DFT results

crystal & theory & remark & formation energy when neutral (from α-Mn, H2 gas and bcc Mo) [eV] \\
\hline
H_ad–Mn_Mo complex, free-standing 2H-phase MoSe2 single layer & r2SCAN+rVV10 & the same atoms are lower as another defect; not checked against measurements & 2.14 \\